According to HSE06 on r2SCAN geometries, a Zn atom (bonded to 4 O; 3.34 Å from the defect) at an O vacancy holding one H (charge -1; as H on metal; the missing O was bonded to 4 Zn; nearest metals Zn at 1.4 Å, Zn at 1.6 Å, Zn at 1.8 Å, Zn at 2.2 Å and Zn at 3.6 Å) in amorphous GaZnO_x (Ga/Zn = 1/5) (remark: such values missed their lab check; a learned potential made the glass; metals trap two of the electrons, and in HSE06 such forms are almost never as stable as charge +1) has a quadrupole coupling C_Q of ⁶⁷Zn of 17.3 MHz.

At the transition-state theory on ωB97M-V//r2SCAN+rVV10 level, H2 adsorbed on a full inhibitor layer of (dimethylamino)trimethylsilane (bound by SiMe3(NMe2) + H* → SiC3H9* + C2H7N; 2.7 per nm²) on a-Al2O3 with an OH site density of 7.2 sites/nm² (lateral cell area: 1.11 nm²) (remark: r2SCAN+rVV10 missed its lab check on layers' densities and losses; one patch of a glass that a learned potential made; the slab has a lower form) shows a Arrhenius activation energy of molecular desorption (250 °C) of 0.03 eV, a log10 of the rate constant of molecular desorption in s⁻¹ (150 °C) of 12.1, a log10 of the rate constant of molecular desorption in s⁻¹ (250 °C) of 12.2, a log10 of the rate constant of molecular desorption in s⁻¹ (350 °C) of 12.3 and a log10 of the rate constant of molecular desorption in s⁻¹ (450 °C) of 12.3.

At the r2SCAN on r2SCAN+rVV10 geometries level, one N2 molecule in a-SiC:H with 42 at.% H (modeled as Si40C44H60) (guest in the most stable position of one cell, its centre 2.27 Å from the nearest atom of the empty glass, nearest guest–host pair N–H at 2.29 Å) (remark: not checked against measurements; the glass is a bond-switching model) shows a solution energy (from the free gas, negative if bound) of 0.34 eV.

According to rev-vdW-DF2, the reaction Ti(N(CH3)2)(NH3)* → Ti(N(CH3)2)* + NH3* on N/Ti-terminated TiN(100) (remark: this method puts whole depositions too far uphill) has a reaction energy (each species adsorbed separately) of 0.40 eV.